Crystal	Space group	Method	Remark	Formation energy [eV/atom]
NiAg8	I4/mmm, No. 139	r2SCAN+rVV10	-	0.09
Cs2K2AuCl3	P4/mmm	BEEF-vdW	-	-1.68
YWN3	P2_1/m, No. 11	PET-OMAD-S (machine-learned potential)	-	-1.11
Zr3BN	R32, No. 155	LAK	doubtful: it includes the strain energy of another functional's geometry	-0.96
Lu5YO9	P31m, No. 157	SevenNet-0 (machine-learned potential)	-	-3.62
B2NAs	Pmn2_1, No. 31	r2SCAN	-	0.01
Mo2Si	P-31m, No. 162	PBEsol	-	0.28
In2PAs	P21/m	GAM	-	0.02
CsNa2ScP2O8	P-3m1, No. 164	HSE06	-	-2.61
Mg2Zn2SnGeO8	C2/m, No. 12	MS0	doubtful: it includes the strain energy of another functional's geometry	-2.08
BaV2As2O11	R-3m, No. 166	PBEsol	-	-1.95
Sn4Ge2Si3C3	P1, No. 1	GAM	-	0.73
La3YS6	P3m1, No. 156	PET-OMAD-S+D3(BJ) (machine-learned potential)	-	-2.09
HfRh4Zn2Ga	P4/mmm, No. 123	PBEsol	-	-0.75
CaAuMnSi2	I-4m2, No. 119	PBEsol	-	-0.45
Ta2NbAsP2	Cc, No. 9	PBEsol	-	-0.91
Mg2ZnIn2Se6	P1	PBEsol	-	-0.77
VCo	Pm-3m, No. 221	PBEsol	-	-0.05
Ba2YAu5S6	C2/m, No. 12	PET-MAD-S 1.6 (machine-learned potential)	-	-1.09
Rb2LaBiSe4	P2/m, No. 10	PBEsol	-	-1.28
Ru2RhNi	P2/m, No. 10	LDA	-	0.15
HfZrTi2N4	Pmm2, No. 25	mBEEF	doubtful: it includes the strain energy of another functional's geometry	-1.71
Sc3PtNi2	P4/mmm, No. 123	MACE-MPA-0 (machine-learned potential)	-	-0.75
Mg2TiNbO6	R3, No. 146	MACE-MPA-0 (machine-learned potential)	-	-2.88